Simulation summary

crystal & symmetry & system & theory & remark & CBM effective mass [m₀] & experiment \\
\hline
Tl2CO3 & C2/m & +4.5% biaxial strain in the (010) plane, other dimensions held & mBJ & - & 0.77 & - \\
CdZnSe2 & P3m1 & +1.5% uniaxial strain along [0001], other dimensions held & GGA-PBEsol & - & 0.06 & - \\
Ge2STe & Pm & - & LDA & - & 0.26 & - \\
ordered Sn$_{0.75}$Ge$_{0.25}$Se & Pm & under biaxial strain of -0.5% in the (001) plane & r²SCAN+rVV10 & - & 0.26 & - \\
ordered In$_{1.5}$Ga$_{0.5}$S$_{3}$ & R3 & under biaxial strain of -1.5% in the (0001) plane & PBEsol+D3(BJ) & - & 0.07 & - \\
calcite-type ZnCO$_{3}$ & - & under biaxial strain of +1% in the (0001) plane & WC & - & 0.69 & - \\
Zn$_{5}$HgTe$_{6}$ & Cm & - & LDA & - & 0.07 & - \\
SiO2 & P6222 & +0.8% biaxial strain in the (10-10) plane & GLLB-SC & - & 0.56 & SiO2 (amorphous): electron mass 0.5 m_e (film, tunnelling effective mass, thermally grown thin oxide, Fowler-Nordheim tunnelling) \\
Cd2SeS & Pmn21 & +0.5% biaxial strain in the (001) plane & GGA-PBE & - & 0.08 & - \\
Zn2PbGeO6 & R3 & - & GGA-PBE & doubtful: the gap is so narrow that the bands may be inverted & 0.14 & - \\
TiO2 & P3121 & +0.5% uniaxial strain along [11-20] & PBE+U & - & 1.44 & unstrained TiO2 (anatase, I41/amd): electron mass 1 m_e (approximate) \\
CSi$_{3}$O$_{8}$ & P3 & - & GGA-PBE & - & 0.57 & - \\
SrLi$_{4}$Se$_{2}$I$_{2}$ & P4/mmm & - & PBE+D3 & - & 0.47 & - \\
ZnCd$_{2}$Cl$_{6}$ & C2/m & under biaxial strain of +0.8% in the (010) plane & optB86b-vdW & - & 0.37 & - \\
As$_{2}$SiWO$_{8}$ & Pm & - & LDA & - & 1.59 & - \\
Sr2MgGe2O7 & P-421m & -0.5% uniaxial strain along [001] & r²SCAN & - & 0.42 & - \\
CdTeMoO$_{6}$ & - & nanosheet, biaxial in-plane strain ε = +0.5% & LDA & - & 1.02 & - \\
BaPbZr2O6 & I4mm & - & revTPSS & doubtful & 0.43 & - \\
ScGeBiSe$_{4}$ & - & nanosheet & GLLB-SC & - & 0.28 & - \\
TiCs$_{2}$F$_{6}$ & P$\bar{3}$m1 & - & LDA & doubtful & 8.49 & - \\
B$_{2}$NP & C2/m & - & r²SCAN & - & 0.25 & - \\
Mg6SSe4Te & P3m1 & - & GGA-PBEsol & - & 0.20 & - \\
PbSrHf2O6 & P-6m2 & - & r²SCAN & - & 0.51 & - \\
ordered SbTeCl$_{0.5}$I$_{0.5}$ & P3m1 & - & optB88-vdW & - & 0.21 & - \\